Calculated properties

At the HSE06 level, $\mathrm{Ni_{Si}}$ in 3C-silicon carbide (3C polytype, charge -1, spin 3/2, about Td symmetry, nucleus: C with 3 Si at 1.85 Å and 1 Ni at 1.98 Å, 1.98 Å from the atom with the most spin, mean of 4 alike) shows a ¹³C hyperfine A-tensor eigenvalue closest to zero of 10.9 MHz, a principal ¹³C hyperfine coupling constant of intermediate magnitude of 10.9 MHz, a largest-magnitude principal component of the carbon-13 HFC tensor of 28.4 MHz and a core-polarization correction to the ¹³C Fermi-contact hyperfine coupling of -7.16 MHz. According to HSE06, a nearest-neighbor $\mathrm{Al_{C}}$–$\mathrm{Be_{C}}$ pair in cubic diamond (carbon) (charge 0, spin 1/2, about Cs symmetry, nucleus: C with 4 C at 1.53 to 1.54 Å, 2.41 Å from the atom with the most spin, mean of 2 alike) has a ¹³C hyperfine A-tensor eigenvalue closest to zero of 13.1 MHz, a principal ¹³C hyperfine coupling constant of intermediate magnitude of 13.3 MHz, a largest-magnitude principal component of the carbon-13 HFC tensor of 28.4 MHz and a core-polarization correction to the ¹³C Fermi-contact hyperfine coupling of -5.13 MHz.